DFT results

Compound & Case & Method & Remark & Result \\
\hline
bare NiAl(110) & ordered monolayer of the thiol C2H6S (R-SH → RS* + ½ H2, R = ethyl), 3.46 molecules per nm², 2 per cell & rev-vdW-DF2 & not checked against measurements & per-molecule reaction energy ΔE$_{r}$ (from the uncoated surface and gaseous reactant, ΔE$_{r}$ < 0 favorable) -1.27 eV; grafting energy per unit area from the vapour onto the ungrafted surface (negative = favourable) -4.4 eV/nm²; bare-substrate work function 4.91 eV \\
bare La$_{2}$O$_{3}$(0001) in its hexagonal polymorph & ordered monolayer of the thiol C12H26S (R-SH → RS* + H*, R = dodecyl, H* on a surface anion), 2.99 molecules per nm², 2 per cell & optB88-vdW on rev-vdW-DF2 geometries & not checked against measurements; includes a rearrangement of the surface & per-molecule reaction energy ΔE$_{r}$ (from the uncoated surface and gaseous reactant, ΔE$_{r}$ < 0 favorable) -2.35 eV \\
bare Ru(0001) & ordered monolayer of the carboxylic acid C7H5F9O2 (R-COOH → RCOO* + ½ H2, R = 1H,1H,2H,2H-perfluorohexyl), 2.65 molecules per nm², 1 per cell & r²SCAN+rVV10 on rev-vdW-DF2 geometries & not checked against measurements & per-molecule reaction energy ΔE$_{r}$ (from the uncoated surface and gaseous reactant, ΔE$_{r}$ < 0 favorable) -1.95 eV; bare-substrate work function 5.18 eV \\
bare (111)-oriented nickel surface & ordered monolayer of the amine C12H27N (R-NH2 → RNH2*, R = dodecyl), 5.5 molecules per nm², 2 per cell & r²SCAN+rVV10 on rev-vdW-DF2 geometries & not checked against measurements & per-molecule reaction energy ΔE$_{r}$ (from the uncoated surface and gaseous reactant, ΔE$_{r}$ < 0 favorable) -1.79 eV; bare-substrate work function 5.02 eV \\
bare Au(111) & ordered monolayer of the carboxylic acid C3H6O2 (R-COOH → RCOO* + ½ H2, R = ethyl), 5.49 molecules per nm², 2 per cell & r²SCAN+rVV10 on rev-vdW-DF2 geometries & not checked against measurements; without the herringbone reconstruction & per-molecule reaction energy ΔE$_{r}$ (from the uncoated surface and gaseous reactant, ΔE$_{r}$ < 0 favorable) -0.02 eV; bare-substrate work function 5.28 eV \\
unmodified RuAl (110) surface & ordered monolayer of the alkyne C20H38 (R-C≡CH → RCC* + ½ H2, R = octadecyl), 3.99 molecules per nm², 1 per cell & r²SCAN+rVV10 on rev-vdW-DF2 geometries & not checked against measurements; r2SCAN+rVV10's magnetism here may be an artefact & per-molecule reaction energy ΔE$_{r}$ (from the uncoated surface and gaseous reactant, ΔE$_{r}$ < 0 favorable) -3.91 eV; bare-substrate work function 4.81 eV \\
bare (111)-oriented iridium surface & ordered monolayer of the carboxylic acid C7HF5O2 (R-COOH → RCOO* + ½ H2, R = pentafluorophenyl), 3.93 molecules per nm², 2 per cell & optB88-vdW on rev-vdW-DF2 geometries & not checked against measurements; a thicker slab probably binds a little more strongly & per-molecule reaction energy ΔE$_{r}$ (from the uncoated surface and gaseous reactant, ΔE$_{r}$ < 0 favorable) -1.55 eV \\
bare (110)-oriented molybdenum surface & ordered monolayer of the phosphonic acid C7H9O3P (R-PO(OH)2 → RPO3H* + ½ H2, R = benzyl), 3.58 molecules per nm², 1 per cell & optB88-vdW on rev-vdW-DF2 geometries & not checked against measurements & per-molecule reaction energy ΔE$_{r}$ (from the uncoated surface and gaseous reactant, ΔE$_{r}$ < 0 favorable) -3.33 eV \\
bare (111)-oriented platinum surface & ordered monolayer of the carboxylic acid C13H23F3O2 (R-COOH → RCOO* + ½ H2, R = 12,12,12-trifluorododecyl), 5 molecules per nm², 1 per cell & BEEF-vdW on rev-vdW-DF2 geometries & not checked against measurements & per-molecule reaction energy ΔE$_{r}$ (from the uncoated surface and gaseous reactant, ΔE$_{r}$ < 0 favorable) -0.57 eV; bare-substrate work function 5.92 eV \\
Si(111), with one OH on each top Si atom & ordered monolayer of the aminosilane C16H37NSi (O-H* + R-SiMe2(NMe2) → O-SiMe2R* + HNMe2, R = dodecyl), 3.13 molecules per nm², 2 per cell & r²SCAN+rVV10 on rev-vdW-DF2 geometries & not checked against measurements; includes a rearrangement of the surface & per-molecule reaction energy ΔE$_{r}$ (from the uncoated surface and gaseous reactant, ΔE$_{r}$ < 0 favorable) -1.32 eV \\
bare (111)-oriented rhodium surface & ordered monolayer of the phosphonic acid C11H25O4P (R-PO(OH)2 → RPO3H* + ½ H2, R = 11-hydroxyundecyl), 3.22 molecules per nm², 1 per cell & r²SCAN+rVV10 on rev-vdW-DF2 geometries & not checked against measurements & per-molecule reaction energy ΔE$_{r}$ (from the uncoated surface and gaseous reactant, ΔE$_{r}$ < 0 favorable) -2.66 eV; bare-substrate work function 5.26 eV \\
bare rutile GeO2(110) & ordered monolayer of the amine C10H6F17N (R-NH2 → RNH2*, R = 1H,1H,2H,2H-perfluorodecyl), 2.24 molecules per nm², 2 per cell & r²SCAN+rVV10 on rev-vdW-DF2 geometries & not checked against measurements; sensitive to the slab's thickness & per-molecule reaction energy ΔE$_{r}$ (from the uncoated surface and gaseous reactant, ΔE$_{r}$ < 0 favorable) -2.85 eV \\
unmodified GaN (10-10) surface & ordered monolayer of the phosphonic acid C11H25O3P (R-PO(OH)2 → RPO3H* + H*, R = undecyl, H* on a surface anion), 2.43 molecules per nm², 2 per cell & optB88-vdW on rev-vdW-DF2 geometries & not checked against measurements; protons moved, so the layer isn't quite the equation's product & per-molecule reaction energy ΔE$_{r}$ (from the uncoated surface and gaseous reactant, ΔE$_{r}$ < 0 favorable) -6.37 eV \\
adsorbate-free wurtzite-structure ZnO(10-10) & ordered monolayer of the alcohol C4H10O (R-OH → RO* + H*, R = butyl, H* on a surface anion), 3.98 molecules per nm², 2 per cell & rev-vdW-DF2 & not checked against measurements; protons moved, so the layer isn't quite the equation's product & per-molecule reaction energy ΔE$_{r}$ (from the uncoated surface and gaseous reactant, ΔE$_{r}$ < 0 favorable) -1.64 eV; grafting energy per unit area from the vapour onto the ungrafted surface (negative = favourable) -6.5 eV/nm² \\
diamond(111), with one H on each top C atom & ordered monolayer of the alkene C20H40 (C-H* + R-CH=CH2 → C-CH2CH2R*, R = octadecyl), 5.21 molecules per nm², 2 per cell & BEEF-vdW on rev-vdW-DF2 geometries & not checked against measurements & per-molecule reaction energy ΔE$_{r}$ (from the uncoated surface and gaseous reactant, ΔE$_{r}$ < 0 favorable) -1.11 eV \\
bare rutile SnO2(110) & ordered monolayer of the carboxylic acid C12H25NO2 (R-COOH → RCOO* + H*, R = 11-aminoundecyl, H* on a surface anion), 2.33 molecules per nm², 1 per cell & optB88-vdW on rev-vdW-DF2 geometries & not checked against measurements; sensitive to the slab's thickness & per-molecule reaction energy ΔE$_{r}$ (from the uncoated surface and gaseous reactant, ΔE$_{r}$ < 0 favorable) -3.87 eV \\
bare Al(111) & ordered monolayer of the alkyne C10H18 (R-C≡CH → RCC* + ½ H2, R = octyl), 3.63 molecules per nm², 1 per cell & r²SCAN+rVV10 on rev-vdW-DF2 geometries & not checked against measurements; a thicker slab binds a little more weakly & per-molecule reaction energy ΔE$_{r}$ (from the uncoated surface and gaseous reactant, ΔE$_{r}$ < 0 favorable) -1.11 eV \\